Calculated properties

Formula	Symmetry	Theory	Result
monoclinic Na₂ZrSe₃	C2/m, #12	DFT (r2SCAN)	mean Na Bader volume 9.4 Å³; mean Zr Bader volume 13.6 Å³; mean Se Bader volume 37.1 Å³
Sr2FeTiO6	Fm-3m	r2SCAN+U	maximum integrated spin magnetization within an atomic sphere 3.55 Bohr magnetons